ordered In0.25Al0.75As (P-43m, cubic), nickel incorporated on the aluminum sublattice, ordered alloy by HSE06 (remark: this method missed its lab check on levels) → ZPL for capture of a valence-band hole (initial charge state -2) 1.76 eV, Franck–Condon relaxation energy on hole trapping by the -2 charge state 0.17 eV, average phonon energy for hole capture in charge state -2 23 meV, lower limit on the Huang–Rhys factor for hole capture by a center of charge -2 7.4, classical activation energy for non-radiative capture of a hole by the defect with charge -2 3.65 eV, PL band maximum ħω_max for radiative capture of a VBM hole in charge state -2 1.59 eV
ordered In0.25Al0.75P (P-43m, cubic), germanium incorporated on the indium sublattice, ordered alloy by HSE06 (remark: this method missed its lab check on levels) → ZPL for capture of a valence-band hole (initial charge state 0) 2.15 eV, Franck–Condon relaxation energy on hole trapping by the 0 charge state 0.22 eV, average phonon energy for hole capture in charge state 0 43 meV, lower limit on the Huang–Rhys factor for hole capture by a center of charge 0 5.1, classical activation energy for non-radiative capture of a hole by the defect with charge 0 4.24 eV, PL band maximum ħω_max for radiative capture of a VBM hole in charge state 0 1.93 eV
CdI2-type hafnium(IV) sulfide, nickel incorporated on the hafnium sublattice by DD-RSH-CAM (remark: a charge may not be stable; this method missed its lab check on levels) → ZPL energy for electron capture by the -1 charge state 1.68 eV, lattice relaxation energy for electron capture by the -1 charge state 0.40 eV, ⟨ħω⟩ (e⁻ capture, initial q = -1) 26 meV, Huang–Rhys factor (lower bound) for electron capture in the -1 charge state 15.5, classical activation energy for non-radiative electron capture by a centre of charge -1 1.02 eV, PL band maximum ħω_max for radiative capture of a CBM electron in charge state -1 1.28 eV
B-diniobium pentoxide, platinum interstitial defect by r2SCAN with HSE06 band edges (remark: a lower state may be missing) → ZPL for capture of a valence-band hole (initial charge state +2) 2.34 eV, Franck–Condon relaxation energy on hole trapping by the +2 charge state 1.51 eV, average phonon energy for hole capture in charge state +2 37 meV, lower limit on the Huang–Rhys factor for hole capture by a center of charge +2 41.2, classical activation energy for non-radiative capture of a hole by the defect with charge +2 0.11 eV, free-to-bound emission linewidth at 300 K (hole capture in charge state +2) 0.71 eV
ordered Ga0.5Al0.5Sb (P-4m2, tetragonal), nickel incorporated on the gallium sublattice, ordered alloy by r2SCAN+rVV10 with HSE06 band edges (remark: this method missed its lab check on levels) → ZPL energy for electron capture by the 0 charge state 0.68 eV, lattice relaxation energy for electron capture by the 0 charge state 0.14 eV, ⟨ħω⟩ (e⁻ capture, initial q = 0) 18 meV, Huang–Rhys factor (lower bound) for electron capture in the 0 charge state 7.5, classical activation energy for non-radiative electron capture by a centre of charge 0 0.55 eV, PL band width W(300 K) for electron capture by the 0 state 0.20 eV
c-boron nitride, lithium incorporated on the boron sublattice by HSE06 → ZPL energy for electron capture by the -1 charge state 4.08 eV, lattice relaxation energy for electron capture by the -1 charge state 0.51 eV, ⟨ħω⟩ (e⁻ capture, initial q = -1) 137 meV, Huang–Rhys factor (lower bound) for electron capture in the -1 charge state 3.7, classical activation energy for non-radiative electron capture by a centre of charge -1 6.32 eV, PL band maximum ħω_max for radiative capture of a CBM electron in charge state -1 3.58 eV
Aurivillius-phase strontium bismuth tantalum oxide (Cmc21, orthorhombic), cadmium incorporated on the tantalum sublattice by r2SCAN with HSE06 band edges → ZPL energy for electron capture by the 0 charge state 2.52 eV, lattice relaxation energy for electron capture by the 0 charge state 1.48 eV, ⟨ħω⟩ (e⁻ capture, initial q = 0) 77 meV, classical activation energy for non-radiative electron capture by a centre of charge 0 0.18 eV, PL band width W(300 K) for electron capture by the 0 state 0.83 eV
InAlP2 (P-4m2), interstitial Mn by HSE06 (remark: a lower state may be missing; this method missed its lab check on levels) → ZPL for capture of a valence-band hole (initial charge state +1) 1.55 eV, Franck–Condon relaxation energy on hole trapping by the +1 charge state 0.13 eV, PL band maximum ħω_max for radiative capture of a VBM hole in charge state +1 1.42 eV, free-to-bound emission linewidth at 300 K (hole capture in charge state +1) 0.19 eV